Computed values

r2SCAN+rVV10 run on Cs₂ZnSnTe₄ in Fddd, #70 finished: shear elastic modulus = 6 GPa, modulus of elasticity = 15 GPa
HSE06 run on Na3Sm5Rh5Ta3O24 in P21/m (remark: 4f levels left out) finished: calculated electronic band gap = 2.44 eV
HSE06 run on anatase TiO₂ in I4₁/amd, #141 finished: formation energy = -3.21 eV/atom [experimental value: formation enthalpy = -939.7 kJ/mol (anatase, 298 K)]
r2SCAN+rVV10 run on Ag₃TaS₄ in Pmn2₁, #31 finished: crystal density = 5.73 g/cm3, energy relative to competing phases = 14 meV atom⁻¹, E_coh = 4.28 eV/atom
PBEsol run on Sc₃Ge₂Se₃ in I4/mmm, #139 finished: net magnetization = 0.00 μB/atom
r2SCAN+rVV10 run on Ca₃YCoHf₅Ti₆O₂₈ in P1, #1 finished: V/N = 11.3 Å^3/atom
r2SCANh run on Cs₇Li₄TlTa₄O₁₆ in P1, #1 finished: static relative permittivity = 10.4
r2SCAN+rVV10 run on Sr₂CuBi in Fm3̄m, #225 finished: formation energy = -0.54 eV/atom
r2SCAN run on Cu₃SeS₂ in Cmc2₁, #36 finished: V/N = 18.1 Å^3/atom
r2SCAN+rVV10 run on La2SnS5 in Pbam finished: net magnetization = 0.00 μB/atom
r2SCAN with independent particles and r2SCANh's gap, at long wavelengths run on Cd₂Sn₂GeTe₃Se₂ in R3m, #160, gap: own, wavelength: 589, thickness: 500 finished: index of refraction n(λ → ∞) at the independent-particle level = 3.98, Δn(ω→0) in the IPA = 0.385
r2SCAN run on NbMoCN in Pmm2 finished: bulk modulus K = 345 GPa